HSE06 on r2SCAN geometries predicts that a Zn atom (bonded to 4 O; 2.68 Å from the defect) at interstitial H (charge +1; as a hydroxyl; nearest metals Zn at 2.5 Å, Zn at 2.5 Å, In at 2.7 Å, Zn at 2.7 Å and In at 3.0 Å) in amorphous InGaZnO_x (In/Ga/Zn molar ratio 2/1/3) (remark: such values missed their lab check; a learned potential made the glass) has a quadrupole coupling C_Q of ⁶⁷Zn of -13.8 MHz.
r²SCAN gives a Zn atom (bonded to 4 O at 1.91 to 2.07 Å) in a-InGaZnO4 at a low density of 5.24 g/cm³ (defect-free, quenched sample 6) (remark: such values missed their lab check; a learned potential made the glass) a quadrupole coupling C_Q of ⁶⁷Zn of 35.0 MHz and a field-gradient asymmetry η of 0.17.
LAK on r2SCAN geometries gives a Zn atom (bonded to 4 O at 1.89 to 1.98 Å) in amorphous InGaZnO_x (In/Ga/Zn molar ratio 2/2/1) (defect-free, quenched sample 1) (remark: such values missed their lab check; a learned potential made the glass) a quadrupole coupling C_Q of ⁶⁷Zn of 11.1 MHz.
HSE06 on r2SCAN geometries predicts that a Zn atom (bonded to 3 O; 3.88 Å from the defect) at an O vacancy holding two H (charge 0; as two H on metals; the missing O was bonded to 1 In and 3 Zn; nearest metals Zn at 1.9 Å, Zn at 2.1 Å, Zn at 2.3 Å, In at 2.6 Å and Zn at 3.1 Å) in amorphous InGaZnO_x (In/Ga/Zn molar ratio 1/1/4) (remark: such values missed their lab check; a learned potential made the glass) has a quadrupole coupling C_Q of ⁶⁷Zn of 45.2 MHz.